Simulation summary

formula  symmetry  method  quasiparticle ionisation energy (IE) from G_0W_0 [eV]  E_vac − E_CBM (G0W0, most stable face) [eV]
BiInHf2Ti4O16 (010) surface  P2/c  band alignment in G0W0 (on r2SCAN's bands)  8.89  5.73